First-principles data

We ran DFT (r2SCAN) on Ga on In's site with added H near the interface of amorphous Al2O3 on bixbyite In2O3(001) (3.7 Å into the bixbyite In2O3 from interface 1) (remark: one site in one model; shallow levels aren't counted) and found that its lowest-energy charge state throughout the gap of In2O3 (bixbyite) is 1 e.